First-principles data

Formula, Symmetry, Case, Theory, Remark, Result
decomposition of surface-bound Ir(CF3C(O)CC(CF3)O) to adsorbed Ir and adsorbed CF3C(O)CC(CF3)O on iridium (100), -, -, optB88-vdW//rev-vdW-DF2, this method puts whole depositions too far uphill, "reaction energy relative to isolated adsorbed species, without coadsorbate interactions 0.03 eV"
a-In–Ga–Zn–O with cation ratio In:Ga:Zn = 1:4:1, -, "Ga atom (bonded to 5 O; 2.44 Å from the defect) at an O vacancy holding one H (charge +1; as H on metal; the missing O was bonded to 2 Ga; nearest metals Ga at 1.8 Å, Ga at 2.4 Å, Zn at 2.7 Å, Ga at 2.9 Å and Zn at 3.0 Å)", r2SCAN, "not checked against measurements; a learned potential made the glass; without the cell's charged background, about 0.2 eV higher per unit of positive charge; with the core hole its sign may differ", "initial-state Ga 1s core-level binding energy shift relative to the Ga average in the defect-free film 0.44 eV; Ga 1s BE shift (initial state only, same atom, defective minus pristine) 0.48 eV"
"O vacancy with one H inside, in amorphous InGaO (cation ratio In:Ga = 2:1)", -, site-averaged, r2SCAN + transition-state theory, a learned potential made the glass; not checked against measurements; in r2SCAN it would probably ionise first at some sites, "log10(rate/s⁻¹) at T = 100 °C, hydroxyl formation from H bound to metal, lowest-barrier hop, defect charge +1 -1.3; log10(rate/s⁻¹) at T = 250 °C, hydroxyl formation from H bound to metal, lowest-barrier hop, defect charge +1 2.8"
MgO, -, "O-site C, total magnetic moment 1 μB for q = +3 and 2 μB for q = +2, metastable configuration at q = +3", HSE06 + one-dimensional multiphonon theory, "it has rearranged away from the named sites; one charge is never the lowest (negative U); one vibration describes it poorly; the repulsion is overstated; such values missed their lab check badly, and real capture can be far faster", "direct non-radiative multiphonon capture cross-section for holes at 300 K, defect initially in charge state +2 6.4e-23 cm²; direct non-radiative multiphonon capture cross-section for holes at 150 K, defect initially in charge state +2 1.1e-24 cm²; direct non-radiative multiphonon capture cross-section for holes at 450 K, defect initially in charge state +2 4.6e-22 cm²; hole capture coefficient C_p at 300 K by direct multiphonon capture, initial charge state +2 5e-16 cm³/s; activation energy of the hole capture cross section near 300 K for charge state +2 0.14 eV"
Si diffusion along the Σ3 (111)[1-10] symmetric tilt grain boundary in fcc Al, -, -, RPBE, the same calculation in r2SCAN missed its lab check, Q = E_f + E_m along [1-10] (E_f = 0 if no defect must form) 1.04 eV; Q = E_f + E_m along [11-2] (E_f = 0 if no defect must form) 1.04 eV; activation energy in the easiest direction minus the bulk value -0.07 eV; activation energy of the triple product sδD_gb minus that of bulk diffusion (easiest direction) -0.09 eV
"silanol-terminated SiO2 (α-cristobalite, (101) face) with 4.9 single ≡Si–OH sites per nm²", -, "C atom (in C2H5Cl2HfO2; bonded to 2 H, O and C; one of 2 alike) of the adsorbed product of the step O-HfCl3* + glycol → O-HfCl2(OCH2CH2OH)* + HCl (earlier: HfCl4 binds at O-H and loses Cl as HCl), 0.61 nm⁻² coverage", HSE06 ΔSCF on r2SCAN+rVV10 geometries, not checked against measurements; the product may have lower forms, "core-level C 1s binding-energy shift (relative to C bonded to 2 H, O and C in gaseous glycol, a mean over 2 such atoms) 0.16 eV"
the gas-phase reaction MoH2Cp2 + SiCl(OSiH3)3 → MoHCp2Cl + SiH(OSiH3)3, -, second reactant: a molecular model of a chloride; surface modeled: silica, transition-state theory with Eckart tunneling on ωB97M-V//ωB97X-D3(BJ), not checked against measurements; another path may be far faster, decadic logarithm of the fraction of reactive collisions in the infinite-pressure limit at 100 °C -27.4; decadic logarithm of the fraction of reactive collisions in the infinite-pressure limit at 200 °C -23.1; decadic logarithm of the fraction of reactive collisions in the infinite-pressure limit at 300 °C -20.3; decadic logarithm of the fraction of reactive collisions in the infinite-pressure limit at 400 °C -18.3
third transition state in the aqueous cleavage of the Si-O bond of Si(CH3)F2-OSiH3 (a cluster model of a low-k organosilicate) by HF2⁻, -, "3 further explicit waters, etchant at 1 mol/L, associative path; at this point: Si-O breaks", ωB97M-V/SMD//B3LYP-D4, the vibrations don't confirm a saddle, Wiberg bond index of the Si–O bond to the leaving group 0.14; intrinsic atomic orbital (IAO) charge on the Si center 1.98 e; intrinsic atomic orbital (IAO) charge of the departing oxygen -0.92 e
4H-SiC, -, "complex formed by Si-site vanadium and C-site Cl, 4H polytype, charge +1, spin 3/2, on the quasi-cubic site of C and the quasi-cubic site of Si, about Cs symmetry, nucleus: Si with 3 C at 1.83 to 1.84 Å, 1 Cl at 2.55 Å and 2 Si at 2.61 to 2.63 Å, 4.05 Å from the atom with the most spin", r2SCAN on HSE06 geometries, -, ∫(ρ↑ − ρ↓) dV over the atom's Voronoi cell 0.357 electrons
InSb (F-43m) with Si replacing 3.12% of the Sb atoms (4.5×10²⁰ cm⁻³), -, "periodic impurity array (q = 0), undoped r2SCAN+rVV10 latt. params., w/o SOC", LAK on r2SCAN geometries, not checked against measurements, "doping-induced valence band edge shift (aligned at the host cores) 0.044 eV; valence-band-edge spectral weight after doping 99 %; Si contribution to the valence band maximum 1.5 %; CBM energy of the doped crystal relative to the pristine CBM, after alignment at the host cores 0.044 eV; retained spectral weight at the conduction band minimum (CBM) 100 %; CBM weight on Si 1.2 %"
"HfO2 (monoclinic, (010) orientation) between TiN(001) electrode layers", -, added Al atom (bonded to 5 O at 1.77 to 2.02 Å; 3.3 Å into the monoclinic HfO2(010) from the electrode's outer plane) at Al on Hf's site (3.3 Å into the monoclinic HfO2(010) from the electrode's outer plane) in a stack, LAK ΔSCF on r2SCAN geometries, "atoms' shifts narrowly missed their lab check; one small model of the interface; the stack has a lower, rebuilt form; the oxide's binding energies are probably too high", "Al 2p core-electron binding energy (CEBE) from the Fermi level, with one-line calibration to experiment 75.37 eV"
TaSi2, P6222, N trapped at a vacancy of Si, r2SCAN+rVV10 on rescaled r2SCAN geometries, not checked against measurements, log₁₀(N_vac/N_host) for a trapped N fraction of 0.5 at T = 100 °C -17.4; log₁₀(N_vac/N_host) for a trapped N fraction of 0.5 at T = 400 °C -9.9; log₁₀(N_vac/N_host) for a trapped N fraction of 0.5 at T = 800 °C -6.5
fragmentation of surface-bound Al(CH3)3 into Al(CH3)2 and CH3 adsorbates on Al-terminated Al3Ta(110) after preadsorption of 17.9 × 10¹⁴ Ta atoms/cm², -, surface cell area 1.4 nm², optB88-vdW//rev-vdW-DF2, "the same calculation in rev-vdW-DF2 missed its lab check on clean surfaces' barriers; an adsorbed state may be short-lived; it may split as it lands; no saddle, as the path falls straight to the products", E_a along the proposed path (from the adsorbed reactant) 0.26 eV
"GaMe3 adsorbed on bare tetragonal SrTiO3(001), SrO-ended", -, 0.83 intact molecules per nm², r2SCAN+rVV10, not checked against measurements; the real surface's reconstruction is left out, "adsorption energy, negative when adsorption is favourable -2.35 eV"
F at the Cu(001)/TiN(001) coincidence interface, -, "Γ = 1/0.83 atoms/nm², 13:9 interface supercell, twisted by 33.7°, TiN lattice strained 1.5% and 1.5%", r2SCAN, "this method missed its lab check; an idealized interface, with no sites tried inside the TiN", "Rice-Wang strengthening energy per solute atom (positive = strengthening, negative = embrittling), solute remaining on the TiN surface -1.69 eV; change in ideal work of separation per unit area on solute segregation, solute remaining on the TiN surface -0.33 J m⁻²"
Mg at the (11-21)[1-100] symmetric tilt grain boundary in hcp Ru, -, "dopant on Ru site, 1.19 dopant atoms/nm²", r2SCAN, -, "d_min(Mg-Ru) 2.57 angstrom; net atomic charge of the Mg solute from Bader analysis 1.59 e; segregation-induced normal expansion of the grain boundary, relative to the undecorated boundary 0.01 angstrom"